DFT results

ZnPdMgSr in #160, neutral Pd(Mg) center, relative to the pure elements, supercell of 32 atoms / PET-OMAD-S (machine-learned potential) / defect formation energy: -0.4 eV
B8 aluminium phosphide, neutral Al(P) center, 72-atom simulation cell, P-rich chemical potentials / AM05 (remark: doubtful: it includes the strain energy of another functional's geometry) / defect formation energy: 2.9 eV
Zn6SeTe5 in #8, neutral Se(Te) center (site 4 of 5), relative to the pure elements, supercell of 36 atoms / r2SCAN meta-GGA / defect formation energy: -0.4 eV
ZnSc2Y in #123, neutral Y(Zn) center, relative to the pure elements, supercell of 32 atoms / r2SCAN+SOC (remark: doubtful: it includes the strain energy of another functional's geometry) / defect formation energy: 1.9 eV
YGa4Al in Pmma, neutral Al interstitial, 48-atom cell, from the pure elements / DFT (PBEsol) (remark: doubtful) / defect formation energy: 0.0 eV
Ga3In3As4Sb2 in #25, neutral Va(In) center (site 2 of 3), relative to the pure elements, supercell of 24 atoms / PET-MAD-S 1.6 (machine-learned potential) / defect formation energy: 2.5 eV
Pt9Mg2Sb in #123, neutral Va(Mg) center, relative to the pure elements, supercell of 24 atoms / r2SCAN meta-GGA / defect formation energy: 3.4 eV
TlRbS5 in #8, neutral Va(Tl) center, relative to the pure elements, supercell of 28 atoms / DFT-LDA (remark: doubtful: it includes the strain energy of another functional's geometry) / defect formation energy: 1.2 eV
Ti5InBi2 in C2/c, neutral In-on-Bi antisite, 32-atom cell, from the pure elements / HSE06 hybrid DFT (remark: doubtful: it includes the strain energy of another functional's geometry) / defect formation energy: 0.4 eV
ZrGe2Si3N8 in #44, neutral Va(N) center (next to 1 Ge, 2 Si and 1 Zr), relative to the pure elements, supercell of 28 atoms / r2SCAN meta-GGA / defect formation energy: 3.3 eV
GaBAs2 in #156, neutral Va(Ga) center (site 1 of 3), relative to the pure elements, supercell of 48 atoms / SCAN (remark: doubtful: it includes the strain energy of another functional's geometry) / defect formation energy: 1.7 eV
MoAlCN in #156, neutral Mo(Al) center, relative to the pure elements, supercell of 36 atoms / r2SCAN meta-GGA / defect formation energy: 2.0 eV
Sn5Ge9Si2 in #8, neutral Sn(Ge) center (site 7 of 9), relative to the pure elements, supercell of 48 atoms / SevenNet-l3i5 (machine-learned potential) / defect formation energy: 0.0 eV
Au2VTi5 in #115, neutral Va(V) center, relative to the pure elements, supercell of 32 atoms / DFT (PBEsol) / defect formation energy: 2.4 eV
NbTiZr4N6 in #156, neutral Nb(Zr) center (site 4 of 4), relative to the pure elements, supercell of 48 atoms / DFT (PBEsol) (remark: doubtful: the cells may differ in a second way, such as a distortion that only some of them made, so their differences needn't come from the stated change) / defect formation energy: 1.4 eV
Ni2CoHf2Si4 in #156, neutral Va(Ni) center (7-fold site), relative to the pure elements, supercell of 36 atoms / DFT (PBEsol) / defect formation energy: 1.9 eV